Computed values

Formula; Space group; Functional; Direct absorption onset at α = 1 μm⁻¹ [eV]; Theoretical energy difference ΔE (absorption onset minus band gap) [eV]; Direct absorption onset at α = 10 μm⁻¹ [eV]; Direct contribution to the absorption coefficient at 589 nm [per μm]; Maximum theoretical PV efficiency for a 0.5-micrometer-thick absorber (direct absorption only) [%]
C14H13NO2; P-1; r2SCAN+rVV10 shifted to the HSE06 gap; 3.06; 0.02; 3.10; 0.00; 3.8
Tl2Al2O(PO4)2; P-1; r2SCAN shifted to the HSE06 gap; 5.38; 0.32; 5.50; 0.00; 0.0